Calculated properties

K$_{5}$Na$_{2}$LiSi$_{8}$ [P2$_{1}$, No. 4] (temperature: 300) was studied in r2SCAN meta-GGA, where its phonon thermal conductivity along the c axis at 300 K from r2SCAN Boltzmann transport calculations equals 0.49 W/m·K.

Within PBE0, CsTaO3 [Pbcm] is found to have a computed electronic band gap of 6.55 eV.